Calculated properties

Within r²SCAN, Ni4CuIn [F-43m] (remark: without LO-TO splitting) is found to have a highest zone-center phonon of 395 cm-1.
CO₂ [Pbcn] was studied in DD-r2SCANH+SOC, where its theoretical band gap equals 12.08 eV.